Within hybrid DFT (HSE06), tetragonal NiPt2Sc (space group P4/mmm, no. 123) is found to have a near-Fermi-level density of states (DOS, window half-width ≈ 0.2 eV) of 0.320 states/eV per atom, a spin polarization near EF of -60.31 %, a Hill shear modulus of 95.69 GPa, a polycrystalline Young's modulus (Hill) of 244.8 GPa, a single-crystal elastic constant C11 of 328.8 GPa and a single-crystal elastic constant C12 of 93.56 GPa.

trigonal CSiSn2 (space group P3m1, no. 156) was studied in DFT (r2SCAN), where its near-Fermi-level density of states (DOS, window half-width ≈ 0.2 eV) equals 0.135 states/eV per atom.

Zr2FeRh (space group P4/mmm) was studied in hybrid DFT (HSE06), where its near-Fermi-level density of states (DOS, window half-width ≈ 0.2 eV) equals 0.536 states/eV per atom, its spin polarization near EF equals 10.16 % and its max. atomic spin moment ms equals 2.790 μB.

trigonal AsBInP (space group P3m1, no. 156) was studied in DFT (PBEsol), where its near-Fermi-level density of states (DOS, window half-width ≈ 0.2 eV) equals 0.085 states/eV per atom, its Hill shear modulus equals 45.99 GPa, its polycrystalline Young's modulus (Hill) equals 116.4 GPa, its single-crystal elastic constant C11 equals 131.7 GPa, its single-crystal elastic constant C12 equals 47.58 GPa and its single-crystal elastic constant C13 equals 43.35 GPa.

orthorhombic Ag3GeZr2 (space group Pmm2, no. 25) was studied in HSE12s, where its near-Fermi-level density of states (DOS, window half-width ≈ 0.2 eV) equals 0.331 states/eV per atom.

Within rVV10, Co2Al5 (space group C2/m) is found to have a near-Fermi-level density of states (DOS, window half-width ≈ 0.2 eV) of 0.383 states/eV per atom.

Within DFT (LDA), tetragonal CuNiSi2Zr (space group I-4m2, no. 119) (+2.4% uniaxial strain parallel to [100]) is found to have a near-Fermi-level density of states (DOS, window half-width ≈ 0.2 eV) of 0.284 states/eV per atom, an E_strained − E_unstrained of 4.884 meV atom⁻¹ and a stress along the uniaxial loading direction (positive for tension) of 4.976 GPa.

Within LDA (VWN), monoclinic Ga2Si2Y (space group C2/m, no. 12) is found to have a near-Fermi-level density of states (DOS, window half-width ≈ 0.2 eV) of 0.443 states/eV per atom.